Computed values

4H-SiC (P63mc), B on C's site next to a vacancy of Si by r²SCAN (remark: B_C–v_Si(-2) can rearrange into a lower defect; B_C–v_Si can rearrange into a lower defect; v_Si can rearrange into a lower defect) => binding energy (B_C′ + Vac_Si′ -> (B_C-Vac_Si)′′, isolated defects minus complex) 0.25 eV
yttrium bismuth oxide (YBi15O24) (Pm), (011) surface plane, outermost layer O, subsurface 2 O and 3 O, from the bulk band edges by r²SCAN => ionisation energy 5.7 eV
magnesium zinc selenide (MgZn3Se4) (I-42m), (110) surface plane, outermost layer Zn2Se2, subsurface MgZnSe2 and, on the other side, outermost layer MgZnSe2, subsurface Zn2Se2 by r²SCAN => surface energy averaged over both terminations 0.45 J m⁻², average isotropic surface stress (positive = tensile) 0.3 N/m
InVO4-V, point defect Va_V by r²SCAN with HSE06 band edges (remark: further charges may be stable) => PL FWHM (300 K, electron capture, initial charge 0) 0.60 eV
BaB2Se4 (Cccm), point defect B_Se, crystallographic site 8l, atomic coordinates 0.25, 0.89, 0 by r²SCAN+rVV10 with HSE06 band edges (remark: further charges may be stable) => no. of unpaired electrons for defect charge +1 0.00, no. of unpaired electrons for defect charge 0 1, no. of unpaired electrons for defect charge -3 0.00
Hg0.114Mg0.886Te (F-43m), random-alloy phase by r²SCAN+rVV10 => formation enthalpy -0.9 eV per atom
magnesium mercury selenide (MgHgSe2) (P-4m2), point defect Vac_Mg by r²SCAN+rVV10 with HSE06 band edges (remark: further charges may be stable) => E_ZPL (electron capture, initial charge -1) 0.70 eV, Franck–Condon relaxation energy on electron trapping by the -1 charge state 0.51 eV, average phonon energy ⟨ħω⟩ for electron trapping at a defect of charge -1 16 meV, lower bound on the HR factor for electron capture at charge -1 31.1, classical barrier for nonradiative electron capture in the -1 charge state 0.02 eV
CdZn3O4 (Pmn21), O vacancy, site 2a at 0 0.8 0.13 by r²SCAN with HSE06 band edges (remark: further charges may be stable) => spectral width of the emission at room temperature (h⁺ capture, initial q = 0) 0.44 eV